tetragonal V6Cr3MoAl2 in I4mm, #107 / PBEsol / electronic density of states near the Fermi level (within about 0.4 eV) 0.885 states/eV per atom / modulus of rigidity (Hill average) 72.30 GPa / VRH Young's modulus 193.2 GPa / highest Γ-point phonon frequency of the simulation cell 376.1 1/cm / energy of mixing ΔE_mix (reference states: V3Cr2Al and V3Mo2Al, both in space group P4/mmm) 13.13 meV/atom / Hill-averaged Poisson ratio 0.336
NiAs-type aluminium arsenide, substitutional Cd on the Al site, on 1 of 24 sublattice sites / PBEsol / electronic density of states near the Fermi level (within about 0.4 eV) 0.272 states/eV per atom
tetragonal CrMnNi6 in P4/mmm, #123, neutral Ni vacancy (next to 4 Mn and 8 Ni), 32-atom simulation cell / PBEsol / electronic density of states near the Fermi level (within about 0.4 eV) 1.159 states/eV per atom / spin polarization near E_F 41.03 % / cell spin magnetic moment 22.91 μ_B / maximum local spin moment 3.340 μ_B
hexagonal Ca5Bi3O12 in P-62m, #189, neutral O vacancy (5-fold site), 40-atom simulation cell / PBEsol / electronic density of states near the Fermi level (within about 0.4 eV) 0.098 states/eV per atom